formula	symmetry	case	method	fundamental gap from one-shot GW on top of r2SCAN with SOC included [eV]	CBM spin splitting (G0W0+SOC, r²SCAN starting point) [eV]	r2SCAN+G0W0+SOC separation between the conduction band edge and the lowest unoccupied d state [eV]
ferberite (FeWO4)	P2/c	start: r²SCAN	spin-polarised G₀W₀@r2SCAN (with r2SCAN+U's spin-orbit coupling added)	1.11	0.00	0.00
In2VTe4	P-3m1, trigonal	start: r²SCAN	spin-polarised G₀W₀@r2SCAN (with r2SCAN+U's spin-orbit coupling added)	0.52	0.00	2.00
KFeSiO4	P63	start: r²SCAN	spin-polarised G₀W₀@r2SCAN (with r2SCAN+U's spin-orbit coupling added)	5.27	0.00	0.00